DFT results

Sc2LaNO2(11-20) surface (P-3m1), 9.7 Å thin film | DFT (PBEsol) | computed band gap Eg: 0.00 eV